Simulation summary

BaSc2Sb2O (space group P4/mmm) / r2SCAN+rVV10 / formation energy: -1.9 eV/atom
tetragonal YMnFeB2 (space group I-4m2) / r²SCAN / formation energy: -0.4 eV/atom
orthorhombic BaAgGe2 (space group Cmcm) / r²SCAN / formation energy: -0.4 eV/atom
trigonal Zr3IrZn2 (space group P-3m1) / r²SCAN / formation energy: -0.5 eV/atom